Calculated properties

NbMoAuAl5 in Pmm2; LDA; V/N 15 Å3/atom
MnPSe4 in C2/m; HSE; highest spin moment of any atom 3.521 μ_B
Li2RhGa in F-43m, +2.4% biaxial strain in the (001) plane; r²SCAN (remark: without LO-TO splitting); ω_max(Γ) 428 1/cm
Na3BrI2 in Cm, Cm order with 50% unlike pairs; GGA-PBEsol; energy relative to the Imm2 ordering 1.672 meV per atom